Task: estimate the HISS result for O interstitial near the o-Hf₀.₅Zr₀.₅O₂(100)/a-Al₂O₃ interface (0.6 Å into the orthorhombic Hf0.5Zr0.5O2 from interface 1, bonded to 1 Al + 1 Hf + 1 O + 1 Zr at charge +2, bonded to 1 Al + 1 Hf + 1 Zr at charge -2) (remark: one site in one model; a metastable level in HSE06; the defect moves or rebonds away from this site; the same calculation in HSE06 missed its lab check).
Answer: transition level above valence band of orthorhombic Hf0.5Zr0.5O2 (+2/+1) 2.10 eV, transition level above valence band of orthorhombic Hf0.5Zr0.5O2 (0/-1) 3.54 eV and transition level above valence band of orthorhombic Hf0.5Zr0.5O2 (-1/-2) 2.67 eV

Q: What does r²SCAN give for an O vacancy decorated with 2 H atoms in the interfacial region of orthorhombic Hf₀.₅Zr₀.₅O₂(100) on amorphous SiO₂ (in orthorhombic Hf₀.₅Zr₀.₅O₂, 3.0 Å from interface 1) (remark: one site in one model; a metastable level in HSE06; the passivant doesn't stay bonded at the defect; a nearby site is lower; a lower state of another sort isn't counted; its depth differs with its charge; the same calculation in HSE06 missed its lab check)?
A: The transition level above valence band of orthorhombic Hf0.5Zr0.5O2 (+4/+3) is 2.68 eV.